r2SCAN+rVV10 gives AlEt3 adsorbed on bare Mo(110) (coverage 0.89 × 10¹⁴ cm⁻², molecular state) (remark: at best metastable, as a reacted form is lower in r2SCAN+rVV10; some Bader basins are ill defined) a net QTAIM charge of the adsorbate of -0.15 e.
rev-vdW-DF2 gives Ir(C5H7O2)3 adsorbed on Al-modified Ir(111) (11.2 Al adatoms per nm²) (1.61 nm² cell, acac: acetylacetonate) (remark: the search may have missed a lower arrangement of the layer) a net atoms-in-molecules (AIM) charge of the adsorbate of -0.15 e, a work function change upon adsorption, ΔΦ of -0.36 eV and a highest-frequency harmonic mode of the adsorbate of 3104 cm⁻¹.
rev-vdW-DF2 gives atomic C adsorbed on Ru(10-15) a net atoms-in-molecules (AIM) charge of the adsorbate of -0.73 e, a work function change upon adsorption at one adsorbate per 1.35 nm² of 0.06 eV and a highest-frequency harmonic mode of the adsorbate of 511 cm⁻¹.
r2SCAN+rVV10 gives HCOOH on clean Si(100)-p(2×2) with buckled dimers (coverage 0.85 × 10¹⁴ cm⁻², molecular state) (remark: at best metastable, as a reacted form is lower in r2SCAN+rVV10) a net QTAIM charge of the adsorbate of -1.40 e and an adsorption-induced change in vacuum level, ΔE_vac of 0.29 eV.
r2SCAN+rVV10 predicts that SiCl2-adsorbed α-cristobalite SiO2 (101) surface, 4.9 single silanol groups/nm² (coverage 0.61 × 10¹⁴ cm⁻², molecular state) (remark: at best metastable, as a reacted form is lower in r2SCAN+rVV10) has a net QTAIM charge of the adsorbate of 0.04 e and an adsorption-induced change in vacuum level, ΔE_vac of 0.35 eV.
r2SCAN+rVV10 gives SiCl4 adsorbed on amorphous HfO2 with 6.7 OH per nm² (coverage 0.84 per nm², intact) (remark: one small patch, and a learned potential made the glass; at best metastable, as a reacted form is lower in r2SCAN+rVV10) a net QTAIM charge of the adsorbate of 0.06 e and an adsorption-induced change in vacuum level, ΔE_vac of 1.39 eV.